Formula, System, Method, Remark, Result
"bare cubic TaN(100), distorted", "MoO2Cl2 adsorbed on a full inhibitor layer of (dimethylamino)trimethylsilane (bound by SiMe3(NMe2) → SiC5H14N* + ½ H2; 1.9 per nm²), less one molecule per cell,, 1.54 nm² cell", transition-state theory on optB88-vdW//r²SCAN+rVV10, not checked against measurements; a better pose may have been missed; its electronic state is in doubt; the ideal slab's distortion is peculiar to this cell; with estimated vibrations, Arrhenius activation energy of molecular desorption at 400 °C 4.98 eV; decadic logarithm of the molecular desorption rate constant in s⁻¹ at 250 °C -28.2; decadic logarithm of the molecular desorption rate constant in s⁻¹ at 400 °C -17.5; decadic logarithm of the molecular desorption rate constant in s⁻¹ at 550 °C -10.7
amorphous HfO2 with 6.7 OH per nm², "reaction [C6H6N]* + Hf(NO3)4 → NO3* + [C6H6N]Hf(NO3)3 at a full inhibitor layer of aniline (bound by aniline + OH* → C6H6N* + H2O; 4.2 per nm²), 1.19 nm² cell", HSE06-D3(BJ)//r²SCAN+rVV10, not checked against measurements; one patch of a glass that a learned potential made, "reaction energy to the adsorbed products, relative to the separated reactants -0.76 eV; overall reaction energy, separated reactants to separated products 0.95 eV"
bare TiN(100), "H2 adsorbed on a full inhibitor layer of HCOOH (bound by HCOOH → CHO2* + ½ H2; 5.6 per nm²), 1.78 nm² cell", r²SCAN+rVV10, this method missed its lab check on layers' densities and losses, "adsorption energy for molecular (undissociated) adsorption, negative if favourable -0.08 eV"
pristine Pt(111), "HfCl4 adsorbed on a full inhibitor layer of butanal (bound by butanal → C4H7O* + ½ H2; 5.4 per nm²), 1.67 nm² cell", optB88-vdW//r²SCAN+rVV10, "not checked against measurements; the adsorbed precursor has a lower state, perhaps behind a barrier; the reference layer relaxed to a lower form", "adsorption energy for molecular (undissociated) adsorption, negative if favourable -0.50 eV"